With r²SCAN, we obtain for a free-standing 0.72 nm thick (10-10) film of Re [P63/mmc] (6 atomic layers, both faces Re-terminated and cut 0.80 Å above the next layer, 300 K, current along [0001]) (remark: not checked against measurements) a ballistic Landauer conductance per unit width at μ − EF = -0.2 eV of 12.0 G₀/nm, a ballistic Landauer conductance per unit width at μ − EF = -0.1 eV of 10.8 G₀/nm, a ballistic Landauer conductance per unit width at μ − EF = +0.1 eV of 8.55 G₀/nm and a ballistic Landauer conductance per unit width at μ − EF = +0.2 eV of 7.88 G₀/nm. Calculations on F on O's site in amorphous Ga-Zn oxide (Ga:Zn = 1:2) (mean over sites) with DD-PBE0 (remark: a learned potential made the glass; not checked against measurements; some of its traps are shallow in r2SCAN, and may ionise in a larger cell) yield a transition level (+/-) below Ec of 0.11 eV. Calculations on an O atom (bonded to 1 In, 1 Ga and 2 Zn; 2.78 Å from the defect) at interstitial H (charge -1; as H on metal; nearest metals Ga at 1.6 Å, Zn at 2.3 Å, Zn at 2.4 Å, Ga at 2.7 Å and Zn at 3.1 Å) in amorphous indium gallium zinc oxide with an atomic ratio of In:Ga:Zn = 1:3:2 with r²SCAN (remark: not checked against measurements; a learned potential made the glass; usually not the lowest form at this charge; without the cell's charged background, about 0.2 eV higher per unit of positive charge; with the core hole its sign may differ) yield an O 1s binding energy shift without final-state effects, relative to the O average in the defect-free film of 0.38 eV and an initial-state contribution to the O 1s binding energy shift, referenced to the same atom with no defect present of -0.19 eV. Calculations on an undercoordinated Ge site (one dangling bond, three bonds to Ge) occupied by Sb instead of Ge near the interface between a film of GeO2 and its Ge(001) substrate (at a depth of 1.4 Å in the Ge from interface 2) with HSE06 (remark: one site in one model) yield a net spin moment of the cell at charge 0 of 0.00 μ_B, a minimum bond length at the Sb atom (Sb–Ge bond), charge state 0 of 2.655 angstrom and an atomic charge of Sb in the intrinsic atomic orbital basis, charge state 0 of 0.28 e.